Simulation summary

When Cs5AgSe2S (No. 8) is calculated with HSE06+D3(BJ) (remark: doubtful: it includes the strain energy of another functional's geometry), the ΔE_mix vs. P31m Cs5AgSe3 and P31m Cs5AgS3 is -0.541 meV atom⁻¹.